* Ca1 La3 Se4 in Pm-3m, neutral Xe interstitial, 32-atom supercell, referenced to the pure elements: r²SCAN+D3(BJ)-ATM (remark: doubtful: it includes the strain energy of another functional's geometry) energy of formation 6.32 eV